{"compound": "clean Ru(0001) surface", "system": "reaction C2H3O2* + H2 → AcOH + H* at a full inhibitor layer of acetic acid (bound by AcOH → C2H3O2* + ½ H2; 7.6 per nm²), 1.57 nm² supercell", "method": "r²SCAN+rVV10", "remark": "this method missed its lab check on layers' densities and losses; includes a rearrangement of the surface", "activation barrier (from the adsorbed state) [eV]": 1.45}